Calculated properties

At the rev-vdW-DF2 level, Ge2Au2Te5 (space group P-3m1) (-2.4% uniaxial strain along [1-100]) shows an energy relative to the unstrained cell of 2.836 meV/atom and a uniaxial stress, positive in tension of -1.464 GPa.